xenotime TbPO4(100)/hexagonal MoTe2(0001) stack | r²SCAN+rVV10 with HSE06 band edges (remark: 4f levels left out) | E_v(TbPO4) - E_v(MoTe2): -3.49 eV | E_c(TbPO4) - E_c(MoTe2): 3.21 eV
ZnAlAsS (R3m) | r2SCAN meta-GGA | formation energy from the elements: -0.80 eV per atom
monoclinic SrNb2O6(010)/c-BN(110) stack | r²SCAN+rVV10 with HSE06 band edges | E_v(SrNb2O6) - E_v(BN): -1.68 eV | E_c(SrNb2O6) - E_c(BN): -2.97 eV
I41/amd Sn(110) on Fmmm Rb2P3(111) | r²SCAN+rVV10 | minimum interfacial distance: 2.91 Å | interfacial dipole: 2.07 eV
fcc Cu(111) covered by L21 Co2FeAl(111), fit 2 | r²SCAN+rVV10 | work of separation: 3.43 J m-2 | minimum interfacial distance: 2.28 Å | contact potential difference (CPD): -0.982 eV
VPd2 (Immm) | r2SCAN meta-GGA | total magnetic moment per atom: 0.00 μB/atom
AlHf/a-ZrO2 gate stack | r²SCAN with HSE06 band edges (remark: a learned potential made the glass; doubtful) | E_F − E_v at the interface: 4.13 eV
P63/mmc Hf(0001) on Cmc21 SrBi2Ta2O9(110) | r²SCAN+rVV10 (remark: this method failed a lab check: work of separation) | work of separation: 3.94 J m-2
oP10-CrB4(001)/chalcopyrite AgAlTe2(101) | r²SCAN+rVV10 with HSE06 band edges (remark: this method failed a lab check: a barrier's change between two metals on one substrate) | E_c − E_F at the interface: 1.06 eV | E_F − E_v at the interface: 0.902 eV
NiZn/a-Al2O3 gate stack | r2SCAN meta-GGA (remark: a learned potential made the glass) | workfunction of the detached gate metal: 4.12 eV | unrelaxed interfacial separation energy per unit area: 1.01 J m-2
AlAsSb (Sb fraction 0.6875)/GaAsSb (Sb fraction 0.6875) (substrate: GaAs0.3125Sb0.6875(110)) | HSE06 + spin-orbit coupling | E_c(GaAs0.3125Sb0.6875) - E_c(AlAs0.3125Sb0.6875): -0.389 eV | E_v(AlAs0.3125Sb0.6875) - E_v(GaAs0.3125Sb0.6875): -0.427 eV | calculated band gap E_g of AlAs0.3125Sb0.6875: 1.41 eV | calculated band gap E_g of GaAs0.3125Sb0.6875: 0.598 eV
monoclinic YTaO4(010) covered by fcc Al(100), fit 3 | r²SCAN+rVV10 (remark: this method failed a lab check: work of separation) | work of separation: 0.591 J m-2
CaI2/PtSSe bilayer | HSE06 with r²SCAN's spin-orbit shift | calculated band gap E_g of PtSSe: 2.11 eV | calculated band gap E_g of CaI2: 4.65 eV
tetragonal HfO2(101) covered by hexagonal La(0001) | r²SCAN+rVV10 (remark: this method failed a lab check: work of separation) | work of separation: 1.55 J m-2
hexagonal LaSeF(10-10) covered by orthorhombic Pd3Te2(110) | r²SCAN+rVV10 | minimum interfacial distance: 2.33 Å | interfacial dipole: 0.327 eV
WGe2 on InGaAs2(001) | r²SCAN with HSE06 band edges (remark: this method failed a lab check: a barrier's change between two contacts on one III–V crystal; this method failed a lab check: a barrier's change between two nitrides or other such compounds on Si or Ge) | E_c − E_F at the interface: 0.0266 eV | E_F − E_v at the interface: 0.492 eV
orthorhombic Ta5B6(111) covered by fcc Pt(100) | r²SCAN+rVV10 | work of separation: 5.06 J m-2 | minimum interfacial distance: 2.10 Å | contact potential difference (CPD): 1.39 eV
cubic Si(100) covered by cubic Rb2O(100), fit 4 | r²SCAN+rVV10 | work of separation: 0.619 J m-2 | minimum interfacial distance: 3.43 Å | interfacial dipole: -3.12 eV
C2/c Pd5B2(11-1) on P63/mmc MnSb(10-10) | r²SCAN+rVV10 | work of separation: 2.17 J m-2 | minimum interfacial distance: 2.09 Å | contact potential difference (CPD): 0.201 eV
P63/mmc Nd(0001) on I4/mmm CaO2(001) | r²SCAN+rVV10 with HSE06 band edges (remark: this method failed a lab check: a barrier's change between two metals on one substrate; 4f levels left out) | E_c − E_F at the interface: 1.40 eV | E_F − E_v at the interface: 3.71 eV
rhombohedral AgScO2(01-12)/tetragonal SnO2(100) stack, fit 2 | r²SCAN+rVV10 with HSE06 band edges | E_v(AgScO2) - E_v(SnO2): 1.66 eV | E_c(AgScO2) - E_c(SnO2): 2.33 eV
BeSi3/a-ZrO2 gate stack | r²SCAN with HSE06 band edges (remark: a learned potential made the glass; doubtful) | E_F − E_v at the interface: 4.16 eV
tetragonal TeO2(101) covered by orthorhombic Cu2SnTe3(010) | r²SCAN+rVV10 | minimum interfacial distance: 1.99 Å | interfacial dipole: 0.138 eV
Bi2Te2S/ZrNCl bilayer | HSE06 with r²SCAN's spin-orbit shift | calculated band gap E_g of ZrNCl: 2.88 eV